{"compound": "Ta3W2C5", "space_group": "C2/m, monoclinic", "system": "on the lattice of Ta3Nb2C5", "method": "WC", "near-Fermi-level density of states (DOS, window half-width ≈ 0.2 eV) [states/eV per atom]": 0.374}
{"compound": "rock-salt VC", "space_group": "Fm-3m", "method": "PBEsol", "near-Fermi-level density of states (DOS, window half-width ≈ 0.2 eV) [states/eV per atom]": 0.546, "mean carrier speed at the Fermi energy [10⁵ m/s]": 4.813, "VRH shear modulus G [GPa]": 229.7, "Hill Young's modulus E_H [GPa]": 559.2, "elastic stiffness constant C11 [GPa]": 705.1, "elastic stiffness constant C12 [GPa]": 141.6, "measured": "shear modulus = 157 GPa (298 K), Young's modulus = 434 GPa (ceramic, 298 K, self-bonded sintered compact)"}
{"compound": "PdCd", "space_group": "P-6m2, hexagonal", "system": "on the lattice of AgCd", "method": "r²SCAN", "near-Fermi-level density of states (DOS, window half-width ≈ 0.2 eV) [states/eV per atom]": 0.436, "mean carrier speed at the Fermi energy [10⁵ m/s]": 7.698, "VRH shear modulus G [GPa]": 23.03, "Hill Young's modulus E_H [GPa]": 62.13, "elastic stiffness constant C11 [GPa]": 91.89, "elastic stiffness constant C12 [GPa]": 50.55}
{"compound": "WNbSSe3", "space_group": "P3m1, trigonal", "system": "on the lattice of WTiSSe3", "method": "PBE+D3(BJ)", "near-Fermi-level density of states (DOS, window half-width ≈ 0.2 eV) [states/eV per atom]": 0.491}
{"compound": "Ca2BiTaO6", "space_group": "P4/mmm, tetragonal", "system": "on the lattice of Sr2BiTaO6", "method": "PBEsol", "near-Fermi-level density of states (DOS, window half-width ≈ 0.2 eV) [states/eV per atom]": 0.103}
{"compound": "Fe2Pd4GeSi", "space_group": "P4/mmm", "method": "LDA", "remark": "not the ground state", "near-Fermi-level density of states (DOS, window half-width ≈ 0.2 eV) [states/eV per atom]": 1.048, "spin polarization near E_F [%]": -67.26, "max. atomic spin moment m_s [μ_B]": 2.516}
{"compound": "SnAs", "space_group": "Fm-3m, cubic", "system": "on the lattice of SnSb", "method": "PBEsol", "near-Fermi-level density of states (DOS, window half-width ≈ 0.2 eV) [states/eV per atom]": 0.435, "mean carrier speed at the Fermi energy [10⁵ m/s]": 11.99, "VRH shear modulus G [GPa]": 23.82, "Hill Young's modulus E_H [GPa]": 54.95, "elastic stiffness constant C11 [GPa]": 59.71, "elastic stiffness constant C12 [GPa]": 9.78}
{"compound": "Ga2TeS", "space_group": "P4/mmm", "system": "at 1 GPa", "method": "PBEsol", "near-Fermi-level density of states (DOS, window half-width ≈ 0.2 eV) [states/eV per atom]": 0.314, "mean carrier speed at the Fermi energy [10⁵ m/s]": 9.502}
{"compound": "TiNiSi4", "space_group": "R-3m", "system": "-1% uniaxial strain along [11-20]", "method": "PBEsol", "near-Fermi-level density of states (DOS, window half-width ≈ 0.2 eV) [states/eV per atom]": 0.341, "E_strain [meV atom⁻¹]": 0.713, "σ_uniaxial (tensile > 0) [GPa]": -1.581}
{"compound": "TaCrMo2N4", "space_group": "P-6m2, hexagonal", "system": "-0.75% uniaxial strain along [11-20]", "method": "r²SCAN", "near-Fermi-level density of states (DOS, window half-width ≈ 0.2 eV) [states/eV per atom]": 0.475, "E_strain [meV atom⁻¹]": 0.901, "σ_uniaxial (tensile > 0) [GPa]": -3.925}
{"compound": "GeSi3C3Sn", "space_group": "Pmm2", "system": "+3% uniaxial strain along [100], other dimensions held", "method": "GFN1-xTB (tight binding)", "near-Fermi-level density of states (DOS, window half-width ≈ 0.2 eV) [states/eV per atom]": 0.182, "E_strain [meV atom⁻¹]": 10.23, "σ_uniaxial (tensile > 0) [GPa]": 7.958}
{"compound": "hcp Ag", "method": "optB88-vdW", "near-Fermi-level density of states (DOS, window half-width ≈ 0.2 eV) [states/eV per atom]": 0.280, "mean carrier speed at the Fermi energy [10⁵ m/s]": 13.82, "VRH shear modulus G [GPa]": 27.10, "Hill Young's modulus E_H [GPa]": 74.15, "energy relative to the face-centred cubic (fcc) structure [meV atom⁻¹]": -1.46, "ν_H": 0.368, "measured": "Ag (Fm-3m): shear modulus = 30.3 GPa (293 K, isotropic aggregate); Ag (fcc, Fm-3m): Young's modulus = 75.8 GPa (average), Poisson's ratio = 0.367"}
{"compound": "HfTiN", "space_group": "Cmmm, orthorhombic", "system": "-1% uniaxial strain along [010]", "method": "PBEsol", "near-Fermi-level density of states (DOS, window half-width ≈ 0.2 eV) [states/eV per atom]": 0.453, "E_strain [meV atom⁻¹]": 1.664, "σ_uniaxial (tensile > 0) [GPa]": -3.852}
{"compound": "PtNiSi2", "space_group": "Pmn2_1, orthorhombic", "method": "PBE", "near-Fermi-level density of states (DOS, window half-width ≈ 0.2 eV) [states/eV per atom]": 0.291}
{"compound": "PtPdSi2", "space_group": "Pmn2_1, orthorhombic", "system": "-2% biaxial strain in the (001) plane", "method": "TPSS", "near-Fermi-level density of states (DOS, window half-width ≈ 0.2 eV) [states/eV per atom]": 0.295}
{"compound": "Mn2AuAl", "space_group": "Pmmm", "system": "+0.75% biaxial strain in the (001) plane", "method": "r²SCAN", "near-Fermi-level density of states (DOS, window half-width ≈ 0.2 eV) [states/eV per atom]": 0.609, "mean carrier speed at the Fermi energy [10⁵ m/s]": 3.910, "spin polarization near E_F [%]": -46.59, "max. atomic spin moment m_s [μ_B]": 3.578}
{"compound": "ThAu", "space_group": "Cmcm, orthorhombic", "system": "-3% biaxial strain in the (001) plane", "method": "r²SCAN", "near-Fermi-level density of states (DOS, window half-width ≈ 0.2 eV) [states/eV per atom]": 0.979, "mean carrier speed at the Fermi energy [10⁵ m/s]": 3.504, "E_strain [meV atom⁻¹]": 17.82, "mean biaxial stress (tension positive) [GPa]": -3.812}
{"compound": "V2Se5", "space_group": "I4/mmm, tetragonal", "system": "at 1.5 GPa", "method": "PBEsol", "near-Fermi-level density of states (DOS, window half-width ≈ 0.2 eV) [states/eV per atom]": 0.719}
{"compound": "NiFe", "space_group": "R-3m", "system": "+2% uniaxial strain along [11-20]", "method": "PBEsol", "near-Fermi-level density of states (DOS, window half-width ≈ 0.2 eV) [states/eV per atom]": 0.917, "mean carrier speed at the Fermi energy [10⁵ m/s]": 3.398, "spin polarization near E_F [%]": -49.00, "max. atomic spin moment m_s [μ_B]": 2.403, "E_strain [meV atom⁻¹]": 2.457, "σ_uniaxial (tensile > 0) [GPa]": 3.616, "measured": "unstrained Fe0.5Ni0.5 (alloy, Fm-3m): ordered moment = 2.6 μB (for Fe, neutron diffraction and magnetometry)"}
{"compound": "CuInSi", "space_group": "I4mm", "method": "PBEsol", "near-Fermi-level density of states (DOS, window half-width ≈ 0.2 eV) [states/eV per atom]": 0.411, "mean carrier speed at the Fermi energy [10⁵ m/s]": 10.31}
{"compound": "LiPd", "space_group": "Pm-3m, cubic", "system": "on the lattice of MgPd", "method": "LDA", "near-Fermi-level density of states (DOS, window half-width ≈ 0.2 eV) [states/eV per atom]": 0.290, "mean carrier speed at the Fermi energy [10⁵ m/s]": 8.335, "VRH shear modulus G [GPa]": 14.84, "Hill Young's modulus E_H [GPa]": 37.58, "elastic stiffness constant C11 [GPa]": 32.75, "elastic stiffness constant C12 [GPa]": 23.76}
{"compound": "VS2", "system": "sheet, on the lattice of TaS2", "method": "LDA", "near-Fermi-level density of states (DOS, window half-width ≈ 0.2 eV) [states/eV per atom]": 0.793, "spin polarization near E_F [%]": 5.35, "max. atomic spin moment m_s [μ_B]": 0.416}
{"compound": "Te", "space_group": "Pm-3m, cubic", "method": "SCAN", "near-Fermi-level density of states (DOS, window half-width ≈ 0.2 eV) [states/eV per atom]": 0.532, "mean carrier speed at the Fermi energy [10⁵ m/s]": 16.56}
{"compound": "LuPdIn", "space_group": "P-62m", "method": "r²SCAN", "near-Fermi-level density of states (DOS, window half-width ≈ 0.2 eV) [states/eV per atom]": 0.587}